Calculated properties

| Compound | Space group | Functional | Result |
|---|---|---|---|
| PdO2 | Pnnm | DFT (r2SCAN) | electron DOS effective mass 4.7 mₑ; NC (300 K) 2.6e+20 per cm³; CB1–CB2 separation 0.00 eV; mh* 1.5 mₑ; density of states effective mass of holes 2.7 mₑ; effective density of states at the valence band edge at 300 K 1.1e+20 per cm³ |
| trigonal CaAlTeO6 | P-31c | DFT (r2SCAN) | Al NQCC (absolute value) 2.44 MHz; position of the highest-frequency peak in the aluminum NQR spectrum 0.733 MHz; Te-site Vzz 3.39 ×10²¹ V/m²; Te quadrupolar asymmetry parameter ηQ 0.00; O-site Vzz 8.35 ×10²¹ V/m²; O quadrupolar asymmetry parameter ηQ 0.44 |